Formula, Symmetry, System, expt., Functional, Remark, Calculated band-gap energy [eV]
CuPt-ordered In0.5Ga0.5As, -, +1.5% strain applied along the [0001] axis, "In0.5Ga0.5As (alloy, F-43m): band gap = 0.72 eV (polycrystal, 300 K, direct, n = 5e16 to 2.5e18 cm-3, photoconductivity)", SCAN, -, 0.0
Ge2SbInTe5, P3m1, under biaxial strain of +2.4% in the (0001) plane, -, r2SCAN, -, 0.0
TiMnO2Br2, Pmm2, at the lattice parameters of MnZrO2Br2, -, rev-vdW-DF2, doubtful: the gap is so narrow that the bands may be crossed or inverted, 0.0
calcium thiogallate, Cccm, -, "CaGa2S4 (orthorhombic, Fddd): band gap = 4.2 eV", PBEsol, -, 2.5